DFT results

Calculations on a vacancy on the Al sublattice paired with a Hf atom occupying an Al lattice site in α-aluminium oxide (R-3c) (charge -2) with r²SCAN (remark: such values missed their lab check, which had only other elements) yield an initial-state Al 2p core-level shift ΔE<sub>B</sub> with respect to the perfect crystal for the atom at 0.9 Å from the defect centre of -0.64 eV, an initial-state Al 2p core-level shift ΔE<sub>B</sub> with respect to the perfect crystal for the atom at 3.9 Å from the defect centre of -1.15 eV, an initial-state Al 2p core-level shift ΔE<sub>B</sub> with respect to the perfect crystal for the atom at 4.9 Å from the defect centre of -1.00 eV and an initial-state Al 2p core-level shift ΔE<sub>B</sub> with respect to the perfect crystal for the atom at 5.0 Å from the defect centre of -1.40 eV.
Calculations on a Si atom occupying an Al lattice site paired with a Ge atom occupying an Al lattice site in w-aluminium nitride (charge -2) with r²SCAN (remark: such values missed their lab check, which had only other elements) yield an initial-state Al 2p core-level shift ΔE<sub>B</sub> with respect to the perfect crystal for the atom at 3.8 Å from the defect centre of -1.02 eV, an initial-state Al 2p core-level shift ΔE<sub>B</sub> with respect to the perfect crystal for the atom at 3.9 Å from the defect centre of -1.04 eV, an Al 2p ΔBE (initial state, defective minus perfect crystal, 2-atom average at 4.2 Å from the defect center) of -0.35 eV, an Al 2p ΔBE (initial state, defective minus perfect crystal, 2-atom average at 4.4 Å from the defect center) of -0.96 eV and an initial-state Al 2p core-level shift ΔE<sub>B</sub> with respect to the perfect crystal for the atom at 4.6 Å from the defect centre of -0.52 eV.
Calculations on C on As's site next to a vacancy of As in zinc-blende AlAs (F-43m) (charge +2) with r²SCAN (remark: such values missed their lab check, which had only other elements; one k-point can split like atoms by about 0.3 eV) yield an initial-state Al 2p core-level shift ΔE<sub>B</sub> with respect to the perfect crystal for the atom at 1.6 Å from the defect centre of 0.92 eV, an Al 2p ΔBE (initial state, defective minus perfect crystal, 2-atom average at 2.9 Å from the defect center) of 0.51 eV, an Al 2p ΔBE (initial state, defective minus perfect crystal, 2-atom average at 3.7 Å from the defect center) of 1.15 eV, an initial-state Al 2p core-level shift ΔE<sub>B</sub> with respect to the perfect crystal for the atom at 3.9 Å from the defect centre of 0.33 eV and an initial-state Al 2p core-level shift ΔE<sub>B</sub> with respect to the perfect crystal for the atom at 4.9 Å from the defect centre of 1.20 eV.